Calculated properties

Ni4Ti (R-3m) by DFT (LDA) (remark: doubtful) -> net magnetic moment μ 0.2 μ_B/atom
FePd4Mg5 (P4/mmm) by rMGGAC -> net magnetic moment μ 0.3 μ_B/atom
Fe3V (Pm-3m) by DFT (LDA) -> net magnetic moment μ 0.6 μ_B/atom
MgCrF5 (C2/c), on the lattice of MnCrF5 by DFT-HSE06 -> net magnetic moment μ 0.4 μ_B/atom
EuHCl (P4/nmm), -0.5% uniaxial strain along [110] by PBEsol+U -> net magnetic moment μ 2.3 μ_B/atom
RuPrNaH6 (F-43m) by r2SCAN+SOC -> net magnetic moment μ 0.2 μ_B/atom
NiBaC2O6 (R-3m) by DFT-HSE06 (remark: not the ground state) -> net magnetic moment μ 0.2 μ_B/atom
SnPdPtMn (F-43m), at a pressure of 4 GPa by DFT-PBEsol -> net magnetic moment μ 1.0 μ_B/atom
CuGe2O5 (P-1), in the unit cell of CdGe2O5 by revPBE0 -> net magnetic moment μ 0.1 μ_B/atom
Co2O (P-31m) by DFT-r2SCAN -> net magnetic moment μ 1.5 μ_B/atom
Co5USi3 (P4/mmm), ε_biax = +2.25% in the (001) plane, all other strains zero by DFT-HSE06 (remark: doubtful: a control may not isolate what it is meant to, or may not be quite as described) -> net magnetic moment μ 0.9 μ_B/atom
Ir3NiMn4 (I4/mmm) by DFT (LDA) -> net magnetic moment μ 1.8 μ_B/atom